According to DFT (r2SCAN), a neutral hafnium-on-palladium antisite in MgHf3Pd4 [P4/mmm] (32-atom supercell, referenced to the pure elements) has a defect formation energy of 2.35 eV.
According to hybrid DFT (HSE06), a neutral vacancy on the nitrogen sublattice (site 3 of 6) in Zr2Ti3CrN6 [Amm2] (24-atom supercell, referenced to the pure elements) (remark: doubtful: it includes the strain energy of another functional's geometry) has a defect formation energy of 2.99 eV.
According to TM, a neutral oxygen interstitial defect in ZnAt2 [I-42d] (supercell of 30 atoms, under zinc-rich conditions) (remark: doubtful: it includes the strain energy of another functional's geometry) has a defect formation energy of -0.24 eV.
At the AM05 level, a neutral N interstitial in TaNb2WP4 [Pmm2] (32-atom cell, from the pure elements) (remark: doubtful: it includes the strain energy of another functional's geometry) shows a defect formation energy of 0.97 eV.
According to r2SCAN+SOC, a neutral tin self-interstitial in Sc3SnN2 [P63/mmc] (36-atom supercell, referenced to the pure elements) has a defect formation energy of 5.98 eV.
According to hybrid DFT (HSE06), a neutral vacancy on the carbon sublattice (site 1 of 4) in Hf2Ti6C5 [Cm] (26-atom supercell, referenced to the pure elements) (remark: doubtful: it includes the strain energy of another functional's geometry) has a defect formation energy of 3.30 eV.
At the TM level, a neutral tantalum-on-zirconium antisite in ZrTaSeTe3 [P3m1] (24-atom supercell, referenced to the pure elements) (remark: doubtful: it includes the strain energy of another functional's geometry) shows a defect formation energy of 1.93 eV.
At the DFT (r2SCAN) level, a neutral carbon self-interstitial in Ti2C [P-3m1] (supercell of 27 atoms, under titanium-rich conditions) shows a defect formation energy of 0.28 eV.
At the DFT (r2SCAN) level, a neutral aluminum-on-arsenic antisite in GaAl3As2Sb2 [P-4m2] (32-atom supercell, referenced to the pure elements) shows a defect formation energy of 3.59 eV.
At the PET-OMat-S (machine-learned potential) level, a neutral platinum-on-iron antisite (next to 12 Fe and 2 Pt) in Fe8Pt [I4/mmm] (supercell of 27 atoms, under iron-rich conditions) shows a defect formation energy of 0.30 eV.
At the SevenNet-l3i5 (machine-learned potential) level, a neutral vacancy on the strontium sublattice in Sr3PdSn3Bi2 [P31m] (27-atom supercell, referenced to the pure elements) shows a defect formation energy of 2.43 eV.
According to rev-vdW-DF2, a neutral Pt-on-Zr antisite in MgZr2Pt2 [P4/mbm] (30-atom cell, from the pure elements) (remark: doubtful: it includes the strain energy of another functional's geometry) has a defect formation energy of 1.38 eV.